First-principles data

compound  case  theory  remark  result
the aqueous cleavage of the B-O bond of BF2-OSi(OH)3 (a cluster model of borosilicate glass) by HF with H3O⁺  3 further explicit waters, etchant at 1 mol/L, its parts already together, associative path  ωB97M-V/SMD//B3LYP-D4  this method missed its lab check  complexation free energy at 25 °C (reactant complex minus separated reactants) 21.4 kJ/mol; Gibbs energy of activation for TS1 measured from the separated reactants (B-F formation and H transfer, 25 °C) 23.6 kJ/mol; relative free energy ΔG of the adduct IM1 at 25 °C (separated reactants taken as zero) -25.7 kJ/mol; G$_{rel}$ of the 2nd TS (H transfer, 25 °C, reference: reactants at infinite separation) -19.6 kJ/mol; G$_{rel}$ of intermediate 2 (adduct, 25 °C, reference: reactants at infinite separation) -23.0 kJ/mol; ΔG of the product complex vs. separated reactants (25 °C) -24.9 kJ/mol
reaction SiH(SiH$_{3}$)$_{2}$-SiH$_{3}$ + NH$_{3}$ (Si-Si cleavage, aqueous, Si cluster model)  3 further explicit waters, etchant at 1 mol/L, direct path with no adduct  r2SCAN-D4/SMD//B3LYP-D4  this method missed its lab check  complexation free energy at 25 °C (reactant complex minus separated reactants) 30.3 kJ/mol; Gibbs energy of the transition state relative to the separated reactants (Si-N forms, Si-Si breaks and H transfer, 25 °C) 146.8 kJ/mol; ΔG of the product complex vs. separated reactants (25 °C) 25.5 kJ/mol
the aqueous cleavage of the Ge-Ge bond of GeH2(GeH3)-GeH3 (a cluster model of germanium) by HCl  3 further explicit waters, etchant at 1 mol/L, its parts already together, direct path with no adduct  PBE0-D3(BJ)/SMD//B3LYP-D4  this method missed its lab check  complexation free energy at 25 °C (reactant complex minus separated reactants) 24.7 kJ/mol; free energy of activation (ΔG‡) measured from the separate reactants for Ge-Ge bond rupture accompanied by Ge-Cl bond formation and 2 hydrogen transfers at 25 °C 143.9 kJ/mol; ΔG of the product complex vs. separated reactants (25 °C) 32.2 kJ/mol
silicon–carbon bond scission by the HF$_{2}$⁻ ion in water for SiC or SiCO modeled as the cluster Si(OH)$_{3}$-CH$_{2}$SiH$_{3}$  1 further explicit water, etchant at 1 mol/L, associative path  ωB97M-V/C-PCM//B3LYP-D4  this method missed its lab check; with so few waters the separated reactants lie too high, so the etchant seems too reactive  complexation free energy at 25 °C (reactant complex minus separated reactants) 6.4 kJ/mol; activation free energy from the separated reactants to the first transition state (Si–F bond formation) at 25 °C 56.0 kJ/mol; Gibbs energy of the addition intermediate at 25 °C measured from the isolated reactants 46.8 kJ/mol; free energy of the second transition state (Si–C bond breaking and hydrogen transfer) relative to the isolated reactants at 25 °C 136.9 kJ/mol; ΔG of the product complex vs. separated reactants (25 °C) -72.7 kJ/mol
the aqueous oxidation of the Si-Si bond of Si(OH)3-SiH3 (a cluster model of silicon) by peracetic acid with HF  3 further explicit waters, etchant at 1 mol/L, its parts already together, multistep oxidation  PBE0-D3(BJ)/SMD//B3LYP-D4  this method missed its lab check  complexation free energy at 25 °C (reactant complex minus separated reactants) 8.2 kJ/mol; Gibbs energy change at 25 °C on going from the separated reactants to transition state 1 (Si-O formation accompanied by 2 H transfers) 64.9 kJ/mol; Gibbs energy of the addition intermediate at 25 °C measured from the isolated reactants 62.3 kJ/mol; free energy of the second transition state (Si–O bond forming, Si–Si and O–O bonds breaking, hydrogen transfer) with respect to the isolated reactants at 25 °C 68.3 kJ/mol; ΔG of the product complex vs. separated reactants (25 °C) -520.5 kJ/mol
Si–O scission (cluster: Si(OSiH$_{3}$)$_{2}$(CH$_{3}$)-OSiH$_{3}$, model for: low-k OSG, etchant: HF, solvent: water)  3 further explicit waters, etchant at 1 mol/L, associative path  ωB97M-V/SMD//B3LYP-D4  this method missed its lab check  complexation free energy at 25 °C (reactant complex minus separated reactants) 33.4 kJ/mol; Gibbs energy change at 25 °C on going from the separated reactants to transition state 1 (Si-F formation accompanied by 2 H transfers) 71.4 kJ/mol; Gibbs energy of the addition intermediate at 25 °C measured from the isolated reactants 68.4 kJ/mol; ΔG of the product complex vs. separated reactants (25 °C) 22.2 kJ/mol
oxidation of the Si–H bond in the SiGeSn cluster model Si(SiH$_{3}$)(SnH$_{3}$)(OH)–H by HO$_{2}$⁻ in water  3 further explicit waters, etchant at 1 mol/L, multistep oxidation  r2SCAN-D4/SMD//B3LYP-D4  this method missed its lab check  complexation free energy at 25 °C (reactant complex minus separated reactants) -15.6 kJ/mol; activation free energy from the separated reactants to the first transition state (Si–O bond formation) at 25 °C 20.3 kJ/mol; Gibbs energy of the addition intermediate at 25 °C measured from the isolated reactants -6.2 kJ/mol; Gibbs energy of the second transition state relative to the separated reactants (H-O forms, Si-H breaks, O-O breaks and 2 H transfers, 25 °C) 10.6 kJ/mol; ΔG of the product complex vs. separated reactants (25 °C) -448.7 kJ/mol
aqueous Si-F bond breaking on post-halogen-etch Si (Si(SiH$_{3}$)$_{3}$-F cluster) with NH$_{3}$ as the attacking species  3 further explicit waters, etchant at 1 mol/L, associative path  LC-ωPBE-D3(BJ)/SMD//B3LYP-D4  this method missed its lab check  complexation free energy at 25 °C (reactant complex minus separated reactants) 26.8 kJ/mol; activation free energy from the separated reactants to the first transition state (Si–N bond formation) at 25 °C 49.5 kJ/mol; Gibbs energy of the addition intermediate at 25 °C measured from the isolated reactants 22.5 kJ/mol; Gibbs energy at 25 °C of the second transition state, where the silicon–fluorine bond breaks, referenced to infinitely separated reactants 73.2 kJ/mol; ΔG of the product complex vs. separated reactants (25 °C) 48.8 kJ/mol
oxidation by aqueous HO$_{2}$⁻ of the Si–H bond in silicon modeled as a SiH(SiH$_{3}$)$_{2}$–H cluster  3 further explicit waters, etchant at 1 mol/L, multistep oxidation  ωB97M-V/C-PCM//B3LYP-D4  this method missed its lab check  complexation free energy at 25 °C (reactant complex minus separated reactants) 24.3 kJ/mol; activation free energy from the separated reactants to the first transition state (Si–O bond formation) at 25 °C 23.9 kJ/mol; Gibbs energy of the addition intermediate at 25 °C measured from the isolated reactants 13.3 kJ/mol; ΔG of the product complex vs. separated reactants (25 °C) -414.5 kJ/mol
aqueous cleavage of the Si-Si bond of SiH(NH2)2-SiH3 (a cluster model of silicon-rich nitride) by HF2⁻  3 further explicit waters, etchant at 1 mol/L, associative path  r2SCAN-D4/SMD//B3LYP-D4  this method missed its lab check  complexation free energy at 25 °C (reactant complex minus separated reactants) 23.3 kJ/mol; relative free energy ΔG of the adduct IM1 at 25 °C (separated reactants taken as zero) -35.5 kJ/mol; Gibbs free energy of TS2 (Si–F bond formation) relative to the separated reactants at 25 °C 20.3 kJ/mol; G$_{rel}$ of intermediate 2 (adduct, 25 °C, reference: reactants at infinite separation) -13.4 kJ/mol; Gibbs energy of the third transition state relative to the separated reactants (Si-Si breaks, 25 °C) 14.3 kJ/mol; Gibbs free energy of intermediate 3 (bond cleaved, new group on the central atom) relative to the separated reactants at 25 °C -29.9 kJ/mol
aqueous cleavage of the Si-O bond of Si(OH)3-OSO2OH (a cluster model of SiO2 in sulfuric acid) by OH⁻  3 further explicit waters, etchant at 1 mol/L, associative path  r2SCAN-D4/SMD//B3LYP-D4  this method missed its lab check  complexation free energy at 25 °C (reactant complex minus separated reactants) -137.6 kJ/mol; activation free energy from the separated reactants to the first transition state (Si–O bond formation) at 25 °C -97.1 kJ/mol; Gibbs energy of the addition intermediate at 25 °C measured from the isolated reactants -109.2 kJ/mol; G$_{rel}$ of the second TS (Si–O bond rupture with 2 H transfers, 25 °C, isolated reactants = 0) -105.9 kJ/mol; ΔG of the product complex vs. separated reactants (25 °C) -148.0 kJ/mol
the aqueous cleavage of the Si-O bond of Si(OH)3-OSiF3 (a cluster model of SiO2) by water (helped by H3PO4)  3 further explicit waters, etchant at 1 mol/L, associative path  ωB97M-V/SMD//B3LYP-D4  this method missed its lab check  complexation free energy at 25 °C (reactant complex minus separated reactants) 9.6 kJ/mol; activation free energy from the separated reactants to the first transition state (Si–O bond formation) at 25 °C 51.8 kJ/mol; relative free energy ΔG of the adduct IM1 at 25 °C (separated reactants taken as zero) 49.5 kJ/mol; G$_{rel}$ of intermediate 2 (adduct, 25 °C, reference: reactants at infinite separation) 61.5 kJ/mol; free energy of the third transition state (Si-O bond breaking with hydrogen transfer) with respect to the isolated reactants at 25 °C 78.6 kJ/mol; ΔG of the product complex vs. separated reactants (25 °C) 37.4 kJ/mol